DFT results

At the DFT-r2SCAN level, Ga at a Σ = 13 (431)[-111] symmetric tilt GB in body-centred cubic Mo (area per solute atom of 1.01 nm²) (remark: not checked against measurements) shows a free-surface segregation energy from a substitutional site in bulk Mo (negative if bound) (solute at its most stable site on either fracture surface) of -1.56 eV.